Calculations on the ligand transfer O* + WOF4 → O-WOF3* + F*, which hands F to a top Zn atom (originally bonded to 3 O) on bare wurtzite ZnO(10-10) (1.34 nm² cell) with r2SCAN+rVV10 yield a d(F–Zn) of the new bond in the product of 2.07 angstrom and a d(W–O) of the new bond in the product of 1.85 angstrom.

Calculations on interstitial hydrogen near the SiO₂/Ge(001) heterointerface (4.2 Å into the Ge from interface 2, bonded to 2 Ge at charge +1, bonded to 1 Ge at charge -1, Fermi level at the VBM of Ge, against H2 molecules) with r2SCAN (remark: one site in one model; not checked against measurements) yield a formation energy (q = 0) of 1.32 eV.